First-principles data

Formula & Space group & Theory & Result & expt. \\
\hline
TiPd3 & I4/mmm & DFT-r2SCAN & density 10.31 g/cm³; energy above competing phases 14 meV/atom; cohesive energy 4.89 eV/atom; states at Fermi level 0.26 per eV per atom & - \\
Li$_7$Sc$_7$Al$_6$ & P4/mmm, tetragonal & DFT-PBEsol & density 2.26 g/cm³; states at Fermi level 0.44 per eV per atom & - \\
K$_3$Be$_2$F$_7$ & P2$_1$/c, monoclinic & r²SCAN+rVV10 & density 2.39 g/cm³; energy above competing phases 26 meV/atom; cohesive energy 4.75 eV/atom & - \\
Ti3CdN & Pm-3m & DFT-r2SCAN & density 6.19 g/cm³; cohesive energy 4.88 eV/atom; states at Fermi level 0.61 per eV per atom & - \\
LiAl$_2$VN$_4$ & Pmn2$_1$, orthorhombic & DFT-r2SCAN & density 3.26 g/cm³; energy above competing phases 34 meV/atom; cohesive energy 5.36 eV/atom & - \\
LiBeGe & F$\bar{4}$3m, cubic & DFT-PBE & density 3.51 g/cm³; energy above competing phases 162 meV/atom; cohesive energy 3.05 eV/atom; states at Fermi level 0.34 per eV per atom & - \\
NaAgS & P4/nmm & DFT-r2SCAN & density 4.59 g/cm³; energy above competing phases 20 meV/atom; cohesive energy 3.03 eV/atom & - \\
Ba4BiNTe & I4mm & r²SCAN+rVV10 & density 5.77 g/cm³; energy above competing phases 49 meV/atom; cohesive energy 4.01 eV/atom & - \\
Li$_4$Pt$_3$AuH$_4$ & P4/mmm, tetragonal & vdW-DF-cx & density 11.36 g/cm³; states at Fermi level 0.194 per eV per atom & - \\
Rb$_2$TeI$_2$Cl$_4$ & I4/m, tetragonal & r²SCAN+rVV10 & density 3.72 g/cm³; energy above competing phases 16 meV/atom; cohesive energy 2.69 eV/atom & - \\
NaBaRhH4 & P4/nmm & DFT-r2SCAN & density 4.10 g/cm³; energy above competing phases 36 meV/atom; cohesive energy 3.04 eV/atom & - \\
ZrRhSb & P6$_3$mc, hexagonal & DFT-r2SCAN & density 8.78 g/cm³; cohesive energy 5.49 eV/atom; states at Fermi level 0.097 per eV per atom & - \\
W$_2$AlB$_6$ & R$\bar{3}$m, rhombohedral & DFT-r2SCAN & density 9.54 g/cm³; energy above competing phases 62 meV/atom; cohesive energy 6.52 eV/atom; states at Fermi level 0.26 per eV per atom & - \\
LiScS$_2$ & R$\bar{3}$m, rhombohedral & DFT-r2SCAN & density 2.69 g/cm³; energy above competing phases -84 meV/atom; cohesive energy 4.90 eV/atom & - \\
Sr2UN3Cl & P63/mmc & DFT-r2SCAN & density 5.79 g/cm³; energy above competing phases -72 meV/atom; cohesive energy 5.28 eV/atom & - \\
K$_4$GeSe$_4$ & P$\bar{4}$3n, cubic & r²SCAN+rVV10 & density 3.15 g/cm³; energy above competing phases -35 meV/atom; cohesive energy 3.25 eV/atom & K4GeSe4 (cubic): density = 3.155 g/cm³ (203 K, X-ray density) \\